{"formula": "CsCl-type cesium iodide", "case": "(110)-oriented surface, d_slab = 15.9 Å", "xc": "PET-OMat-S (machine-learned potential)", "surface energy γ [J m-2]": 0.09}
{"formula": "Ti2GeSi3", "sg": "C2", "xc": "DFT (PBEsol)", "shortest interatomic distance [Å]": 2.535}
{"formula": "MoWSeTe3", "sg": "Pm", "xc": "r2SCAN+rVV10", "effective mass of electrons [m0]": 0.53}
{"formula": "Pt2GeSi", "sg": "Pmma", "case": "neutral vacancy on the Pt sublattice (V_Pt) (next to 2 Ge and 4 Si), vs. pure elements, 32 atoms/cell", "xc": "DFT (PBEsol)", "defect formation energy [eV]": 2.05}
{"formula": "Hg2STe", "sg": "R3m", "case": "Li substituting for Hg (next to 3 S and 1 Te), 1 in 14", "xc": "DFT-LDA", "near-Fermi-level density of states (DOS, window half-width ≈ 0.4 eV) [states/eV per atom]": 0.148}
{"formula": "CoGa3", "sg": "P42/mnm", "case": "(100) surface, 9.4 Å film", "xc": "DFT-LDA", "near-Fermi-level density of states (DOS, window half-width ≈ 0.2 eV) [states/eV per atom]": 0.562}
{"formula": "HfZr3CN3", "sg": "P3m1", "xc": "DFT (PBEsol)", "near-Fermi-level density of states (DOS, window half-width ≈ 0.4 eV) [states/eV per atom]": 0.258}
{"formula": "yttrium oxyselenide", "sg": "P-3m1", "case": "(11-20)-oriented surface, d_slab = 7.7 Å", "xc": "DFT-LDA", "CBM depth below vacuum [eV]": 2.70}
{"formula": "sodium triselenide", "sg": "Cmc21", "xc": "r2SCAN meta-GGA", "atomic volume [A^3/atom]": 24.6}
{"formula": "Mg3ZnSn2Si2O12", "sg": "R3", "xc": "rigid-ion Morse (force field)", "bulk modulus K [GPa]": 158}
{"formula": "PtBaSi3", "sg": "I4mm", "case": "(100)-oriented surface, d_slab = 8.8 Å", "xc": "DFT-LDA", "remark": "doubtful: it includes the strain energy of another functional's geometry", "surface energy γ [J m-2]": 1.15}
{"formula": "CGe4Si7", "sg": "Cm", "xc": "r2SCAN meta-GGA", "near-Fermi-level density of states (DOS, window half-width ≈ 0.4 eV) [states/eV per atom]": 0.074}
{"formula": "Lu2RbCsSe4", "sg": "C2/m", "case": "(010)-oriented surface, d_slab = 6.3 Å", "xc": "DFT (PBE)", "calculated band-gap energy [eV]": 1.46}
{"formula": "AlBN2", "sg": "P3m1", "case": "(11-20)-oriented surface, d_slab = 5.7 Å", "xc": "PBEsol+D3(BJ)", "remark": "doubtful: it includes the strain energy of another functional's geometry", "surface energy γ [J m-2]": 1.30}
{"formula": "SnGeSe2", "sg": "P21/m", "case": "two-dimensional crystal, 1 layer thick", "xc": "DFT-LDA", "ionisation energy [eV]": 5.03}
{"formula": "NbWSe2Te2", "sg": "P3m1", "xc": "DFT (PBE)", "near-Fermi-level density of states (DOS, window half-width ≈ 0.4 eV) [states/eV per atom]": 0.456}
{"formula": "SnSi2CGe2", "sg": "Imm2", "case": "(010)-oriented surface, d_slab = 7.8 Å", "xc": "PBEsol+D3(BJ)", "workfunction [eV]": 4.53}
{"formula": "TiSnS2Se2", "sg": "P3m1", "case": "Sb substituting for Ti, 1 in 4", "xc": "DFT (PBE)", "remark": "doubtful: it includes the strain energy of another functional's geometry", "energy of substitution [eV]": 3.21}
{"formula": "cubic aluminum nitride", "sg": "F-43m", "case": "Si replacing N (Si_N), 1 out of 27", "xc": "DFT (PBE)", "unit-cell edge length a [Å]": 4.453, "average bond length at the dopant site (4 nearest neighbors) [Å]": 2.233, "change in cell volume per atom [%]": 3.409}
{"formula": "GaAl5N6", "sg": "P31m", "case": "neutral Ga on the Al site (Ga_Al) (site 1 of 2), vs. pure elements, 36 atoms/cell", "xc": "DFT (PBEsol)", "defect formation energy [eV]": 1.81}
{"formula": "wurtzite aluminum antimonide", "experimental value": "AlSb (F-43m): smallest direct gap = 2.21 eV (298 K)", "xc": "DFT-LDA", "calculated direct gap E_g,dir [eV]": 0.919}
{"formula": "InNbO4", "sg": "P2/c", "case": "(001) surface, 7.8 Å film", "xc": "DFT (PBE)", "surface energy γ [J m-2]": 1.13}
{"formula": "Pd5Pt7Zn2Al2", "sg": "I-42m", "xc": "r2SCAN meta-GGA", "remark": "doubtful: it includes the strain energy of another functional's geometry", "heat of formation [eV/atom]": -0.51}
{"formula": "ZnHgSe2", "sg": "R3m", "case": "(11-20)-oriented surface, d_slab = 6.3 Å", "xc": "SevenNet-l3i5 (machine-learned potential)", "surface energy γ [J m-2]": 0.21}